With r2SCAN, we obtain for Na6HgO4 (space group P6_3mc) a number of electrons in occupied 5d states per Hg atom of 9.9, a barycentre of the filled part of the Hg 5d band referenced to the valence band edge E_v of -5.58 eV, a number of electrons in occupied 2p states per O atom of 5.3 and a barycentre of the filled part of the O 2p band referenced to the valence band edge E_v of -0.98 eV.
Calculations on MoNi2B4 (space group Immm) with r2SCAN yield a number of electrons in occupied 4d states per Mo atom of 5.1, an occupied Mo 4d band centre relative to E_F of -4.64 eV, a number of electrons in occupied 3d states per Ni atom of 8.7, an occupied Ni 3d band centre relative to E_F of -2.91 eV, a number of electrons in occupied 2p states per B atom of 2.6 and an occupied B 2p band centre relative to E_F of -6.20 eV.
With r²SCAN+rVV10, we obtain for Y6GaTe3S2 (space group C2/m) a number of electrons in occupied 4d states per Y atom of 2.1, an occupied Y 4d band centre relative to E_F of -3.22 eV, a number of electrons in occupied 4s states per Ga atom of 1.2, an occupied Ga 4s band centre relative to E_F of -6.36 eV, a number of electrons in occupied 4p states per Ga atom of 2.6 and an occupied Ga 4p band centre relative to E_F of -1.44 eV.
With r2SCAN, we obtain for LaCeCu2O2Te2 (space group P4mm) a number of electrons in occupied 4f states per Ce atom of 1.2, a barycentre of the filled part of the Ce 4f band referenced to the valence band edge E_v of -0.60 eV, a number of electrons in occupied 3d states per Cu atom of 9.8, a barycentre of the filled part of the Cu 3d band referenced to the valence band edge E_v of -2.93 eV, a number of electrons in occupied 2p states per O atom of 4.7 and a barycentre of the filled part of the O 2p band referenced to the valence band edge E_v of -4.63 eV.
With r²SCAN+rVV10, we obtain for C8H10CdCl2N4 (space group Pc) a number of electrons in occupied 1s states per H atom of 0.7, a barycentre of the filled part of the H 1s band referenced to the valence band edge E_v of -5.71 eV, a number of electrons in occupied 3p states per Cl atom of 5.7 and a barycentre of the filled part of the Cl 3p band referenced to the valence band edge E_v of -1.18 eV.
Calculations on NaGaCr2O8 (space group C2/m) with r2SCAN yield a number of electrons in occupied 4s states per Ga atom of 0.4, a barycentre of the filled part of the Ga 4s band referenced to the valence band edge E_v of -6.31 eV, a number of electrons in occupied 4p states per Ga atom of 0.7, a barycentre of the filled part of the Ga 4p band referenced to the valence band edge E_v of -4.39 eV, a number of electrons in occupied 3d states per Cr atom of 3.9 and a barycentre of the filled part of the Cr 3d band referenced to the valence band edge E_v of -3.75 eV.
With r2SCAN, we obtain for Ba2MgAl3Ge4 (space group P-4m2) a number of electrons in occupied 5p states per Ba atom of 5.9, an occupied Ba 5p band centre relative to E_F of -14.19 eV, a number of electrons in occupied 3p states per Al atom of 2.1, an occupied Al 3p band centre relative to E_F of -4.45 eV, a number of electrons in occupied 4s states per Ge atom of 1.5 and an occupied Ge 4s band centre relative to E_F of -8.72 eV.
With r2SCAN, we obtain for ScCmO3 (space group Pnma) a number of electrons in occupied 3d states per Sc atom of 1.2, a barycentre of the filled part of the Sc 3d band referenced to the valence band edge E_v of -2.85 eV, a Cm 6d electron count per atom (filled states) of 1.2, an ε_6d − E_VBM (Cm, occupied states) of -2.84 eV, a Cm 5f electron count per atom (filled states) of 7.1 and an ε_5f − E_VBM (Cm, occupied states) of -0.75 eV.
Calculations on Er3Co2Ge4 (space group C2/m) with r2SCAN yield a number of electrons in occupied 5d states per Er atom of 2.2, an occupied Er 5d band centre relative to E_F of -2.80 eV, a number of electrons in occupied 3d states per Co atom of 7.9, an occupied Co 3d band centre relative to E_F of -2.08 eV, a number of electrons in occupied 4s states per Ge atom of 1.3 and an occupied Ge 4s band centre relative to E_F of -9.06 eV.
With r²SCAN+rVV10, we obtain for Ag2CdSnSeS3 (space group Cm) a number of electrons in occupied 4d states per Ag atom of 9.8, a barycentre of the filled part of the Ag 4d band referenced to the valence band edge E_v of -3.20 eV, a number of electrons in occupied 4d states per Cd atom of 10, a barycentre of the filled part of the Cd 4d band referenced to the valence band edge E_v of -8.45 eV, a number of electrons in occupied 5s states per Sn atom of 1.2 and a barycentre of the filled part of the Sn 5s band referenced to the valence band edge E_v of -8.82 eV.
With r²SCAN+rVV10, we obtain for La6SbAs2S3 (space group C2/m) a number of electrons in occupied 5d states per La atom of 2.0, a number of electrons in occupied 4f states per La atom of 0.2, an occupied La 4f band centre relative to E_F of -2.28 eV, a number of electrons in occupied 5s states per Sb atom of 1.4, an occupied Sb 5s band centre relative to E_F of -9.17 eV and a number of electrons in occupied 5p states per Sb atom of 3.6.
Calculations on Ca3MnGa3Ge2 (space group P-62m) with r2SCAN yield a number of electrons in occupied 3d states per Mn atom of 5.5, an occupied Mn 3d band centre relative to E_F of -3.10 eV, a number of electrons in occupied 4s states per Ga atom of 1.3, an occupied Ga 4s band centre relative to E_F of -6.05 eV, a number of electrons in occupied 4p states per Ga atom of 2.5 and an occupied Ga 4p band centre relative to E_F of -2.64 eV.
With r²SCAN+rVV10, we obtain for NbH10C4OS2Cl3 (space group P1) a number of electrons in occupied 2p states per O atom of 4.5, a barycentre of the filled part of the O 2p band referenced to the valence band edge E_v of -2.90 eV, a number of electrons in occupied 3p states per S atom of 3.9, a barycentre of the filled part of the S 3p band referenced to the valence band edge E_v of -2.54 eV, a number of electrons in occupied 3p states per Cl atom of 5.4 and a barycentre of the filled part of the Cl 3p band referenced to the valence band edge E_v of -2.27 eV.
Calculations on La3ON2 (space group Immm) with r2SCAN yield a number of electrons in occupied 2p states per N atom of 4.0 and an occupied N 2p band centre relative to E_F of -2.68 eV.
Calculations on CaScAl4 (space group F-43m) with r2SCAN yield a number of electrons in occupied 3d states per Sc atom of 1.9, an occupied Sc 3d band centre relative to E_F of -1.40 eV, a number of electrons in occupied 3p states per Al atom of 2.5 and an occupied Al 3p band centre relative to E_F of -3.16 eV.
With r2SCAN, we obtain for Pb(SCN)Cl (space group Pnma) a number of electrons in occupied 6s states per Pb atom of 2.0, a barycentre of the filled part of the Pb 6s band referenced to the valence band edge E_v of -6.29 eV, a number of electrons in occupied 6p states per Pb atom of 1.0, a barycentre of the filled part of the Pb 6p band referenced to the valence band edge E_v of -3.17 eV, a number of electrons in occupied 2p states per C atom of 2.1 and a barycentre of the filled part of the C 2p band referenced to the valence band edge E_v of -4.04 eV.
Calculations on Th5Sn4 (space group P6_3/mcm) with r2SCAN yield a number of electrons in occupied 5p states per Sn atom of 2.7 and an occupied Sn 5p band centre relative to E_F of -1.92 eV.
With r2SCAN, we obtain for Y2FePt4Si3 (space group P-4m2) a number of electrons in occupied 3p states per Si atom of 3.0 and an occupied Si 3p band centre relative to E_F of -4.17 eV.
With r²SCAN+rVV10, we obtain for Cs3Cd2SnCl9 (space group P-3m1) a number of electrons in occupied 5p states per Cs atom of 6.0, a barycentre of the filled part of the Cs 5p band referenced to the valence band edge E_v of -7.64 eV, a number of electrons in occupied 4d states per Cd atom of 10, a barycentre of the filled part of the Cd 4d band referenced to the valence band edge E_v of -8.18 eV, a number of electrons in occupied 5s states per Sn atom of 1.9 and a barycentre of the filled part of the Sn 5s band referenced to the valence band edge E_v of -4.71 eV.
Calculations on V5Pt4Ga (space group P4/mmm) with r2SCAN yield a number of electrons in occupied 4p states per Ga atom of 2.5 and an occupied Ga 4p band centre relative to E_F of -3.64 eV.
With r²SCAN+rVV10, we obtain for C12H15ClN2O5 (space group P-1) a number of electrons in occupied 2p states per N atom of 3.9, a barycentre of the filled part of the N 2p band referenced to the valence band edge E_v of -6.07 eV, a number of electrons in occupied 3p states per Cl atom of 5.1 and a barycentre of the filled part of the Cl 3p band referenced to the valence band edge E_v of -3.26 eV.
With r2SCAN, we obtain for Rb3Y2InO6 (space group C2/m) a number of electrons in occupied 5p states per In atom of 0.8, a barycentre of the filled part of the In 5p band referenced to the valence band edge E_v of -2.18 eV, a number of electrons in occupied 2p states per O atom of 5.1 and a barycentre of the filled part of the O 2p band referenced to the valence band edge E_v of -1.04 eV.
Calculations on VNi12Sn3 (space group P4/mmm) with r2SCAN yield a number of electrons in occupied 3d states per V atom of 3.9, an occupied V 3d band centre relative to E_F of -3.01 eV, a number of electrons in occupied 3d states per Ni atom of 8.9, an occupied Ni 3d band centre relative to E_F of -2.10 eV, a number of electrons in occupied 5s states per Sn atom of 1.5 and an occupied Sn 5s band centre relative to E_F of -8.80 eV.
Calculations on Ca8Sb5Te (space group I-4) with r²SCAN+rVV10 yield a number of electrons in occupied 5p states per Te atom of 5.3 and an occupied Te 5p band centre relative to E_F of -2.67 eV.